## ordered Hf0.5Zr0.5O2 (Pc), substitutional silicon on the hafnium site complexed with substitutional silicon on the hafnium site, polar orthorhombic phase, Hf and Zr in alternate (001) planes, charge +1, spin 1/2, about C1 symmetry, nucleus: Si with 4 O at 1.64 to 1.67 Å, part of the defect, 2.88 Å from the atom with the most spin
HSE06 hybrid DFT results
remark: a lower, rearranged state exists
net unpaired spin inside the atomic Voronoi polyhedron: -0.003 electrons
p-orbital spin population in the atom's PAW sphere: -0.001 electrons
d contribution to the site's PAW-sphere spin magnetisation: -0.001 electrons

## β-Si3N4, substitutional carbon on the silicon site complexed with substitutional hafnium on the silicon site, charge -1, spin 1/2, about Cs symmetry, nucleus: Hf with 5 N at 2.01 to 2.30 Å, part of the defect, 2.97 Å from the atom with the most spin
DD-PBE0 on HSE06 geometries results
net unpaired spin inside the atomic Voronoi polyhedron: 0.032 electrons

## monoclinic HfO2 (P21/c), substitutional silicon on the hafnium site complexed with substitutional zirconium on the hafnium site, charge -1, spin 1/2, about C1 symmetry, nucleus: Si with 3 O at 1.67 to 1.70 Å, part of the defect and with the most spin
HSE06 hybrid DFT results
net unpaired spin inside the atomic Voronoi polyhedron: 0.611 electrons
l = 0 projected spin population in the atom's PAW sphere: 0.186 electrons
p-orbital spin population in the atom's PAW sphere: 0.175 electrons
d contribution to the site's PAW-sphere spin magnetisation: 0.006 electrons

## ZrSiO4 (I41/amd), N on O's site next to P on Si's site, charge -1, spin 1/2, about C1 symmetry, nucleus: P with 3 O at 1.55 to 1.57 Å and 1 N at 1.56 Å, part of the defect, 3.68 Å from the atom with the most spin
r²SCAN on HSE06 geometries results
remark: this charge is never the stable one
net unpaired spin inside the atomic Voronoi polyhedron: 0.008 electrons

## hexagonal La2O3 (P-3m1), Hf on La's site next to a vacancy of O, charge 0, spin 1/2, on the O site with 4 La at a mean 2.39 Å, about Cs symmetry, nucleus: La with 7 O at 2.36 to 2.70 Å, 3.76 Å from the atom with the most spin
DD-PBE0 on HSE06 geometries results
remark: this charge is never the stable one
net unpaired spin inside the atomic Voronoi polyhedron: 0.018 electrons

## zinc-blende SiC, substitutional iridium on the silicon site, 3C polytype, charge 0, spin 1/2, about Cs symmetry, nucleus: C with 4 Si at 1.88 to 1.89 Å, 4.77 Å from the atom with the most spin, mean of 2 alike, the 3rd highest in isotropic coupling's size of 4 such
r²SCAN on HSE06 geometries results
remark: probably depends on the cell's size
net unpaired spin inside the atomic Voronoi polyhedron: 0.007 electrons

## zinc-blende Si0.5Ge0.5, substitutional cadmium on the silicon site, an ordered alloy, charge 0, spin 1, about C3v symmetry, nucleus: Si with 4 Ge at 2.38 to 2.41 Å, 2.38 Å from the atom with the most spin, mean of 6 alike
DD-PBE0 on HSE06 geometries results
remark: the ground state is unsure; probably depends on the cell's size
net unpaired spin inside the atomic Voronoi polyhedron: 0.034 electrons

## cubic Y2O3, substitutional fluorine on the oxygen site complexed with an yttrium vacancy, charge -1, spin 1/2, on the Y site with 6 O at a mean 2.28 Å, about C1 symmetry, nucleus: F with 3 Y at 2.26 to 2.41 Å, part of the defect, 5.05 Å from the atom with the most spin
r²SCAN on HSE06 geometries results
remark: this charge is never the stable one
net unpaired spin inside the atomic Voronoi polyhedron: 0.000 electrons

## wurtzite GaN (P63mc), Cd on Ga's site, charge 0, spin 1/2, about Cs symmetry, nucleus: Cd with 4 N at 2.14 to 2.26 Å, part of the defect, 2.26 Å from the atom with the most spin
r²SCAN on HSE06 geometries results
net unpaired spin inside the atomic Voronoi polyhedron: 0.033 electrons

## monoclinic ZrO2 (P21/c), Nb on Zr's site next to a vacancy of O, charge -1, spin 1, on the O site with 4 Zr at a mean 2.21 Å, about C1 symmetry, nucleus: Nb with 6 O at 2.12 to 2.27 Å, part of the defect and with the most spin
PBEsol on HSE06 geometries results
net unpaired spin inside the atomic Voronoi polyhedron: 1.225 electrons

## rutile TiO2 (P42/mnm), substitutional palladium on the titanium site, charge -2, spin 1, about D2h symmetry, nucleus: Ti with 6 O at 1.86 to 2.01 Å, 2.93 Å from the atom with the most spin, mean of 2 alike
r²SCAN on HSE06 geometries results
net unpaired spin inside the atomic Voronoi polyhedron: 0.001 electrons

## hafnon (HfSiO4), silicon antisite on the hafnium site complexed with substitutional titanium on the hafnium site, charge +1, spin 1/2, about C1 symmetry, nucleus: Si with 5 O at 1.72 to 1.85 Å and 1 Si at 2.53 Å, part of the defect, 3.05 Å from the atom with the most spin
PBEsol on HSE06 geometries results
net unpaired spin inside the atomic Voronoi polyhedron: -0.001 electrons

## 3C-GaP, substitutional nitrogen on the phosphorus site complexed with a phosphorus vacancy, charge 0, spin 1/2, about C1 symmetry, nucleus: Ga with 1 N at 2.03 Å and 3 P at 2.38 to 2.40 Å, 3.39 Å from the atom with the most spin
HSE06 hybrid DFT results
remark: this charge is never the stable one
net unpaired spin inside the atomic Voronoi polyhedron: 0.015 electrons
l = 0 projected spin population in the atom's PAW sphere: 0.006 electrons
p-orbital spin population in the atom's PAW sphere: 0.010 electrons
d contribution to the site's PAW-sphere spin magnetisation: 0.003 electrons

## α-Ge, substitutional gold dopant, at the measured lattice, charge 0, spin 1/2, about Cs symmetry, nucleus: Ge with 3 Ge at 2.43 to 2.48 Å and 1 Au at 2.48 Å, with the most spin, mean of 2 alike
DD-PBE0 on HSE06 geometries results
remark: sensitive to the k-mesh
net unpaired spin inside the atomic Voronoi polyhedron: 0.123 electrons

## wurtzite AlN, substitutional zirconium on the aluminum site complexed with a hydrogen interstitial defect, charge +1, spin 1/2, about Cs symmetry, nucleus: Zr with 5 N at 2.04 to 2.90 Å and 1 H at 2.09 Å, part of the defect, 2.09 Å from the atom with the most spin
HSE06 hybrid DFT results
remark: this charge is never the stable one
net unpaired spin inside the atomic Voronoi polyhedron: 0.019 electrons
l = 0 projected spin population in the atom's PAW sphere: 0.001 electrons
p-orbital spin population in the atom's PAW sphere: 0.007 electrons
d contribution to the site's PAW-sphere spin magnetisation: 0.008 electrons
f-electron spin density integrated over the atomic PAW sphere: 0.003 electrons

## diamond cubic Si, substitutional platinum dopant complexed with a substitutional tin dopant, charge +1, spin 1/2, about Cs symmetry, nucleus: Si with 4 Si at 2.35 to 2.36 Å, 3.77 Å from the atom with the most spin
r²SCAN on HSE06 geometries results
net unpaired spin inside the atomic Voronoi polyhedron: 0.019 electrons